Formula; Space group; Functional; Surface energy [J/m²]
(10-10) hexagonal NpPt3 surface; P6_3/mmc; GGA-PBEsol; 1.74
(01-11) trigonal Sr2CaF6 surface; P-3m1; r2SCAN+rVV10; 0.53